First-principles data

We ran r2SCAN meta-GGA on an O atom (bonded to 2 In and 1 Ga; 3.94 Å from the defect) at an O vacancy holding one H (charge -1; as H on metal; the missing O was bonded to 2 In and 2 Zn; nearest metals Zn at 1.8 Å, In at 2.0 Å, Zn at 2.3 Å, In at 2.7 Å and In at 3.7 Å) in amorphous InGaZnO_x (In/Ga/Zn molar ratio 5/1/6) (remark: such values missed their lab check; a learned potential made the glass; it may ionize in a larger cell; metals trap two of the electrons, and in HSE06 such forms are almost never as stable as charge +1) and found that its NQCC C_Q for ¹⁷O is 3.38 MHz and its EFG tensor asymmetry is 0.64.

We ran r2SCAN meta-GGA on an O atom (bonded to 2 In and 1 Zn; 2.97 Å from the defect) at an O vacancy (charge 0; the missing O was bonded to 2 Ga and 1 Zn; nearest metals Ga at 1.5 Å, Ga at 1.8 Å, Zn at 2.7 Å, Ga at 3.4 Å and Zn at 3.5 Å) in amorphous InGaZnO_x (In/Ga/Zn molar ratio 1/3/2) (remark: such values missed their lab check; a learned potential made the glass) and found that its NQCC C_Q for ¹⁷O is 4.41 MHz and its EFG tensor asymmetry is 0.14.

We ran optB88-vdW//rev-vdW-DF2 on SiI₃OCH₃ on Si-terminated TaSi₂(101̄2) (remark: the same calculation in rev-vdW-DF2 missed its lab check) and found that its chemisorption or physisorption energy (negative if bound) is -0.78 eV and its formation energy relative to CH₄(g), H₂O(g), SiH₄(g), HI(g) and H₂(g) is -2.67 eV.

When aqueous [MoO2(C3H2O4)(OH)(H2O)]⁻ (octahedral, singlet, ligand bound by 2 carboxyl O; ligand, in any protonation state: malonate) is calculated with ωB97M-V/SMD//B3LYP-D4 with 12 explicit outer waters, the net IAO charge on the outer-sphere waters is -0.11 e.

When a free-standing (111) film of 4 cation layers cut from polar orthorhombic (Pca21) ZrO2 (polar axis c, with 4 H2O taken up on each face and 1 × (H⁺ taken off on the positive face and H⁺ added on the negative face) per 46 Å² cell) is calculated with r2SCAN+rVV10 (remark: not checked against measurements), the average M–O_3c bond length on the negative polar face is 2.13 Å, the avg. O Bader charge (bound to 3 cations, negative polar face) is -1.32 e, the average M–O_4c bond length on the negative polar face is 2.18 Å, the avg. O Bader charge (bound to 4 cations, negative polar face) is -1.34 e, the average bond length of OH coordinated to 1 cation on the negatively polarized surface is 2.18 Å and the average QTAIM charge of OH with 1 cation neighbor at the surface with negative polarization charge is -0.69 e.

When Mo(N(CH3)2)4 adsorbed on Mo(110) precovered with 11.4 Si per nm² (cell cross-section 1.75 nm^2) is calculated with RPBE//rev-vdW-DF2 (remark: the same calculation in rev-vdW-DF2 missed its lab check on clean surfaces; includes a transfer of charge that depends on the cell, and is probably overstated), the chemisorption or physisorption energy (negative if bound) is -0.27 eV.

We ran r2SCAN on r2SCAN+rVV10 geometries on the reaction Sr-O + H2O → Sr-OH + H-O of one molecule with one Sr-O bond in amorphous-phase SrTiO₃ (attack at Sr in 7-fold O coordination, breaking a typical 2.59 Å bond to O, which has 1 Ti and 3 Sr nearest neighbors and bond angles of 106°, 110° and 118° with that bond) (remark: not checked against measurements; a learned potential made the glass; other bonds change too; the search is unsure in glasses with a metal) and found that its E(pre-reaction complex) − E(empty glass) − E(free molecule) is -0.02 eV.

When Rh(CO)* → Rh* + CO* on Rh(111) with 7.9 preadsorbed O atoms per nm² (cell cross-section 1.01 nm^2) is calculated with r2SCAN+rVV10//rev-vdW-DF2 (remark: this method puts whole depositions too far uphill; the layer rearranges into a higher form than its reference, and a lower one may exist; the search may have missed a lower arrangement of the layer; the slab's lower magnetic state isn't used), the reaction energy at infinite separation of the adsorbed species is -0.14 eV.

We ran transition-state theory on rev-vdW-DF2//r2SCAN+rVV10 on MoOF4 adsorbed on a full inhibitor layer of acetic acid (bound by AcOH → C2H3O2* + ½ H2; 5.6 per nm²) on clean TiN(100) surface (1.78 nm² periodic slab, gas held at 10 Pa) (remark: not checked against measurements; each molecule is taken to wait as the bound ion; its electronic state is in doubt; the adsorbed precursor is ionized, so this holds only at about one per cell; with estimated vibrations) and found that its log10 of the equilibrium fractional coverage of the molecular (non-dissociated) precursor state at 400 °C, ignoring its reactions is -4.8.

When a C atom (bonded to 3 H and O) of intact adsorbed MeOH on amorphous Al2O3 with 7.2 OH per nm² (coverage 0.90 per nm²) is calculated with r2SCAN ΔSCF on r2SCAN+rVV10 geometries (remark: one small patch, and a learned potential made the glass; the surface is metastable, as it has a lower form), the C 1s binding energy (referenced to the vacuum level of the adsorbate-free surface, calibrated to one measured line) is 292.54 eV.

When gaseous In(OH) (name: hydroxoindium) is calculated with ωB97X-D3(BJ), the zero-point vibrational energy is 0.304 eV.

We ran r2SCAN+rVV10 on Pca21-phase HfO₂ doped with 12.5% Y and 6.25% Ge (cation-site basis) and containing 3.12% compensating O vacancies (O-site basis) (zero stress, one Hf₂₆Y₄Ge₂O₆₂ special quasirandom structure (SQS)) and found that its V/N_cation is 33.72 Å3 and its mean polar displacement of the anions from their fluorite sites is 0.241 Å.

When a Zn atom (bonded to 4 O at 1.93 to 1.98 Å) in amorphous In-Zn oxide (In:Zn = 2:1) (defect-free, quenched sample 2) is calculated with r2SCAN meta-GGA (remark: such values missed their lab check; a learned potential made the glass), the ⁶⁷Zn quadrupole coupling C_Q (eQV_zz/h) is 12.1 MHz and the EFG tensor asymmetry is 0.63.

We ran B2GP-PLYP-D3(BJ)//ωB97X-D3(BJ) on the gas-phase dissociative ionization e⁻ + GeEt3Cl → GeEt2Cl + C2H5⁺ + 2 e⁻ (remark: not checked against measurements) and found that its Eth (thermochemical, 0 K) is 11.32 eV.

We ran r2SCAN+rVV10 on a vacancy of S in free-standing monolayer PdS2 (pentagonal) (remark: such values missed their lab check) and found that its (-/2-) CTL above the VBM is 2.15 eV, its (-/2-) CTL below the CBM is -0.72 eV and its ε(-1/-2) − E_vac is -3.60 eV.

When CoCp(CO)2 adsorbed on amorphous Si3N4 with 4.3 NH2 and 4.3 NH per nm² (molecularly adsorbed at 0.86 per nm²) is calculated with r2SCAN+rVV10 (remark: one small patch, and a learned potential made the glass; the surface is metastable, as it has a lower form), the total Bader charge summed over the adsorbate atoms, net of nuclear charge is -0.02 e and the ΔE_vac on adsorption is 0.02 eV.